Computed values

Task: estimate the r²SCAN result for a pair of substitutional nickel (replacing copper) and interstitial oxygen atoms in copper in Fm-3m, no. 225 (supercell of 108 sites, pair distance 3.15 Å, 3 shared host neighbours, O with 6 neighbouring Cu).
Answer: minimum O-Cu distance 1.96 angstrom